Q: What does SevenNet-0 (machine-learned potential) give for Cr4 Ta1 W4 (space group #139)?
A: The ΔH_f is -0.17 eV per atom.

Q: What does DFT (PBEsol) give for Ga1 N6 Sc4 Y1 (space group #10) (+4.5% strain along the [100] axis, no transverse cell relaxation) (remark: doubtful: the gap is so narrow that the bands may be inverted)?
A: The conduction-band effective mass is 0.20 m_0.

Q: What does hybrid DFT (HSE06) give for Au1 Cu3 Zn1 (space group #15)?
A: The N(E) within ~0.2 eV of E_F is 0.228 states/eV per atom.

Task: estimate the DFT (PBEsol) result for Ga4 Ni1 Ru3 (space group #166).
Answer: N(E) within ~0.2 eV of E_F 0.334 states/eV per atom

Q: What does r²SCAN-L give for MgCd2Zn2O5 (space group P1) (P1 order) (remark: doubtful: it includes the strain energy of another functional's geometry)?
A: The ΔH_f is -1.64 eV per atom.

Q: What does RS-DDH give for In2 S2 Se3 (space group #8)?
A: The computed smallest direct gap is 2.435 eV.

Task: estimate the r²SCAN+D4 result for Al1 Ga2 N3 (space group #22) (remark: doubtful: it includes the strain energy of another functional's geometry).
Answer: relative energy E_rel (reference: C2221 ordering) 1.577 meV/atom

Task: estimate the DFT (PBEsol) result for Be1 Cd2 Mg1 Te4 (space group #156).
Answer: conduction-band effective mass 0.12 m_0